IrH* → Ir* + H* step on the mixed Al–Ir-terminated IrAl(110) slab
functional: harmonic transition-state theory on rev-vdW-DF2
remark: this method missed its lab check on barriers
log10 of the forward rate constant in s⁻¹ at 200 °C: 13.0
log10 of the forward rate constant in s⁻¹ at 300 °C: 13.0
log10 of the forward rate constant in s⁻¹ at 400 °C: 13.0
log₁₀(k_−1/s⁻¹), reverse step, per site with θ = 1 for each reacting adsorbate, T = 300 °C: 11.6

decomposition of the HF adsorbate to F and H adatoms on silicon-terminated CoSi2(111)
functional: harmonic transition-state theory on r2SCAN+rVV10//rev-vdW-DF2
remark: the same calculation in rev-vdW-DF2 missed its lab check on barriers
log10 of the forward rate constant in s⁻¹ at 200 °C: 10.0
log10 of the forward rate constant in s⁻¹ at 300 °C: 10.3
log10 of the forward rate constant in s⁻¹ at 400 °C: 10.5
log₁₀(k_−1/s⁻¹), reverse step, per site with θ = 1 for each reacting adsorbate, T = 300 °C: -1.7
log10 of the reactive sticking probability at 300 °C: -1.7

reaction Pt(acac)2* + H* → Pt(acac)* + Hacac* on Si-terminated PtSi(011) (axes b < a < c), Hacac: acetylacetone (enol), acac: acetylacetonate
functional: harmonic transition-state theory on rev-vdW-DF2
remark: this method missed its lab check on barriers; a much lower path may exist; DFT didn't follow the whole path
log10(kf/s⁻¹) at 200 °C, per site at unit coverages: -1.0
log10(kf/s⁻¹) at 300 °C, per site at unit coverages: 1.2
log10(kf/s⁻¹) at 400 °C, per site at unit coverages: 2.7
log₁₀(k_−1/s⁻¹), reverse step, per site with θ = 1 for each reacting adsorbate, T = 300 °C: -19.7

RhCl3* → RhCl2* + Cl* on Rh(111)
functional: harmonic transition-state theory on rev-vdW-DF2
remark: this method missed its lab check on barriers; it probably has a faster way to split; the saddle is mainly another motion than the bond's breaking
log10 of the forward rate constant in s⁻¹ at 200 °C: 7.6
log10 of the forward rate constant in s⁻¹ at 300 °C: 8.3
log10 of the forward rate constant in s⁻¹ at 400 °C: 8.8
log₁₀(k_−1/s⁻¹), reverse step, per site with θ = 1 for each reacting adsorbate, T = 300 °C: 6.2
log10 of the reactive sticking probability at 300 °C: 0.0